First-principles data

* Ta on Hf's site in free-standing monolayer 1T-HfS2: dielectric-dependent range-separated hybrid r²SCAN (remark: such values missed their lab check) (+/0) thermodynamic transition level above the valence band edge 1.90 eV, (+/0) thermodynamic transition level below the conduction band edge 1.16 eV, charge-state transition energy E(+1/0) on the absolute vacuum scale -5.60 eV, (0/-) thermodynamic transition level above the valence band edge 2.47 eV, (0/-) thermodynamic transition level below the conduction band edge 0.59 eV, charge-state transition energy E(0/-1) on the absolute vacuum scale -5.03 eV
* ZrO$_2$ [P4$_2$/nmc, tetragonal], vanadium atom occupying a Zr lattice site: DD-RSH-CAM (remark: not converged with the cell's size; less sure for a partly filled d or f shell; this method missed its lab check) (2-/3-) thermodynamic transition level above the valence band edge 6.19 eV, (2-/3-) thermodynamic transition level below the conduction band edge 0.47 eV
* ZrHfO$_4$ [Cmmm, orthorhombic], Ge atom occupying a Hf lattice site ($\mathrm{Ge_{Hf}}$): HSE06 (remark: the carriers may be the host's own; a charge may not be stable; the host's gap may be too narrow) (2+/0) thermodynamic transition level above the valence band edge 0.49 eV, (2+/0) thermodynamic transition level below the conduction band edge 4.83 eV
* cubic Y2O3 [Ia-3], In on Y's site, on the 8a site with 6 O neighbours at a mean 2.28 Å: DD-RSH-CAM (remark: the host's gap may be too wide) (0/2-) thermodynamic transition level above the valence band edge 5.90 eV, (0/2-) thermodynamic transition level below the conduction band edge 1.18 eV